Calculated properties

Formula & Space group & Case & Theory & Result & experimental value \\
\hline
LaCrCl2F4 & No. 139 & -1% biaxial strain in the (001) plane & MACE-MPA-0 (machine-learned potential) & mean atomic volume 23.4 Å3/atom & - \\
Pb3SnSe4 (lead tin selenide) & No. 166 & - & DFT-HSE06 & calculated direct band gap 0.496 eV & - \\
SnZnSe2 & P3m1 & at 4 GPa & LC-ωPBE & calculated direct band gap 4.688 eV & - \\
Bi2GaS4I & C2/m & on the lattice of Bi2InS4I & BLYP & me* 0.48 m_0 & - \\
Li2AgF3 (lithium silver fluoride) & No. 164 & at 6 GPa & DFT-HSE06 & threshold energy for strong absorption (10 per micrometer) 5.752 eV; power reflection coefficient at 589 nm 5.163 %; refractive index n (λ = 589 nm) 1.588; k at 589 nm 0.000; refractive index n (λ = 193 nm) 1.812; k at 193 nm 0.440 & - \\
C6H14Cl4CoAs2 & No. 14 & - & r2SCAN+rVV10 & calculated bandgap 2.10 eV & - \\
Ba2NiN2 (barium nickel nitride) & No. 139 & - & r2SCAN+rVV10 & total magnetic moment per atom 0.40 μB per atom & - \\
NbWS2Se2 & No. 6 & - & DFT (LDA) & density of states within about 0.4 eV of the Fermi energy 0.384 states/eV per atom & - \\
intermetallic Zr3Ti3GaBi2 & No. 189 & +1.6% biaxial strain in the (0001) plane & DFT-PBEsol & mean atomic volume 20.5 Å3/atom & - \\
intermetallic YSc2Pd3 & No. 123 & +0.8% biaxial strain in the (001) plane & TASK & density of states within about 0.2 eV of the Fermi energy 0.553 states/eV per atom & - \\
Co6CdCu2Si3 & Cmmm & - & DFT-PBEsol & density of states within about 0.4 eV of the Fermi energy 0.800 states/eV per atom & - \\
YLuCl2Br4 & No. 5 & +1.5% biaxial strain in the (001) plane & rev-vdW-DF2 & mean atomic volume 33.3 Å3/atom & - \\
intermetallic Ni2Co3Ru5 & No. 38 & Amm2 order with 60% unlike pairs & OFR2 & density of states within about 0.2 eV of the Fermi energy 1.263 states/eV per atom; spin polarization ratio near the Fermi energy -12.70 %; largest local magnetic moment (spin contribution) 1.263 μ_B & - \\
Cu2ZnGeS4 (CZGS) & No. 39 & - & DFT-r2SCAN & E_form -0.57 eV per atom & - \\
intermetallic Co5Al & No. 189 & +2% biaxial strain in the (0001) plane, other dimensions held & DFT-r2SCAN & calculated bandgap 0.00 eV & - \\
α-B & R-3m & +2.4% biaxial strain in the (11-20) plane & DFT (LDA) & calculated bandgap 1.34 eV & unstrained B (phase not stated): band gap = 1.5 eV (approximate) \\